At the SevenNet-l3i5 (machine-learned potential) level, tetragonal MgBeZn2O4 [I-42m, No. 121] shows an elastic modulus C44 of 86.20 GPa, a ν (Hill average) of 0.327, a vL (polycrystal) of 6.997 km/s, a transverse wave speed cT in a polycrystalline solid of 3.545 km/s and an elastic Debye temperature θD of 536.0 K.
At the evGW0@r2SCAN level, monoclinic Zn2CdHgS3Se [Pm, No. 6] (+2.4% (001) biaxial strain) shows a computed band gap of 1.57 eV.